DFT results

MoSnO2 [P3m1] by DFT (LDA) => electronic DOS in a window of about ±0.2 eV centered on the Fermi energy 0.418 states/eV per atom, average vF 5.937 10⁵ m/s